Simulation summary

hydrogenated amorphous silicon carbonitride (a-SiCN:H, 39 at.% H, Si$_{36}$N$_{22}$C$_{28}$H$_{54}$ cell), reaction Si-C + NH3 → Si-NH2 + H-C of one molecule with one Si-C bond, a single 1.96 Å bond, picked for its low TS energy, between the attacked Si (bound to 1 N, 3 C) and the leaving C (bound to 1 H, 3 Si, angles to the bond 102°, 111°, 121°) by transition-state theory on r²SCAN+rVV10 (remark: not checked against measurements; the glass is a bond-switching model; no tunnelling or back reaction) → log10(A/s⁻¹) at 25 °C (ZPE term included in A) 11.4, intrinsic rate constant at 400 °C with the molecule in place at the bond (log10 of the value in s⁻¹) 4.8, lg r at 400 °C (reaction frequency r per bond in s⁻¹, gas uptake equilibrated at 1 bar) 0.4, log10(A/s⁻¹) at 400 °C (ZPE term included in A) 11.4, intrinsic rate constant at 900 °C with the molecule in place at the bond (log10 of the value in s⁻¹) 7.6, lg r at 900 °C (reaction frequency r per bond in s⁻¹, gas uptake equilibrated at 1 bar) 2.5
LuNi$_2$Si$_2$ [I4/mmm], J ⟂ [1$\bar{1}$1] within the (110) surface plane, single crystal, Fuchs-Sondheimer-type diffuse surfaces with p = 0 by r²SCAN + a Boltzmann size-effect model (remark: not checked against measurements; its bulk resistivity comes from a calculation that missed its lab check) → 295 K resistivity of a 5 nm-thick film 26.6 μΩ·cm, 295 K resistivity of a 10 nm-thick film 22.5 μΩ·cm, 295 K resistivity of a 20 nm-thick film 20.3 μΩ·cm
[Te(OH)$_3$(H$_2$O)$_2$]+ in aqueous media, singlet complex with a distorted square-pyramidal structure by ωB97M-V/SMD//B3LYP-D4 with no outer waters → ε$_{HOMO}$ -11.152 eV, ε$_{LUMO}$ (orbital may be diffuse) 0.274 eV, ΔG$_{solv}$ (implicit solvent) -355.8 kJ mol⁻¹, dipole moment about the center of mass 6.87 D
InGaZnO$_4$ with an amorphous structure, Zn atom (bonded to 4 O; to 5 O without the defect; 2.44 Å from the defect) at an O vacancy holding one H (charge +1; as H on metal; the missing O was bonded to 2 Ga and 1 Zn; nearest metals Ga at 1.9 Å, Zn at 2.4 Å, Ga at 2.9 Å, Ga at 3.0 Å and In at 3.5 Å) by DFT (r2SCAN) (remark: not checked against measurements; a learned potential made the glass; without the cell's charged background, about 0.2 eV higher per unit of positive charge; with the core hole its sign may differ) → initial-state zinc 1s core-electron binding energy minus its mean value in the film without defects 0.53 eV, defect-induced initial-state shift in the Zn 1s binding energy of the same atom 0.56 eV
substitutional fluorine impurity (F_O) in an amorphous oxide of In and Ga in the atomic ratio 1:1, O site originally coordinated by two Ga (1.88, 1.93 Å) and one In (2.17 Å), Fermi level at the CBM, referenced to ½F$_2$ and ½O$_2$ by DFT (r2SCAN) (remark: a learned potential made the glass; not checked against measurements; one site in one model; includes a lasting rearrangement of the glass) → charged-state formation energy (q = +1) -1.29 eV, charged-state formation energy (q = -1) 1.32 eV
SiO2 on the polar faces of 4H-SiC (model 4), added N atom (bonded to 3 C at 1.56 to 1.57 Å; 0.9 Å into the 4H-SiC from the interface at the Si face (0001) of 4H-SiC) at a C dangling bond (backed by three C, a C on a Si site of the top layer) with N in place of the C (charge 0; 0.9 Å into the 4H-SiC from the interface at the Si face (0001) of 4H-SiC) in a stack by PBEsol ΔSCF on HSE06 geometries (remark: atoms' shifts narrowly missed their lab check; one small model of the interface) → XPS binding energy of N 1s with respect to the valence band edge of 4H-SiC, calibrated to a single experimental line 398.31 eV
Pca2₁ ZrO$_2$ with Al on 6.25% and W on 3.12% of the cation sites, stress-free, one Zr$_{29}$Al$_2$WO$_{64}$ SQS, monodomain, 1 = long axis, 3 = polarization direction with fluorite as the nonpolar reference by DFT (PBEsol) (remark: not checked against measurements) → elastic tensor component C$_{11}$ 281 GPa, elastic tensor component C$_{22}$ 350 GPa, elastic tensor component C$_{33}$ 353 GPa, elastic tensor component C$_{23}$ 115 GPa, elastic tensor component C$_{13}$ 82 GPa, elastic tensor component C$_{12}$ 106 GPa
Nb [Im$\bar{3}$m], gallium at a substitutional site (GaNb) by LAK + defect scattering theory → residual resistivity per atomic percent in the dilute limit 5.20 μΩ cm per at.%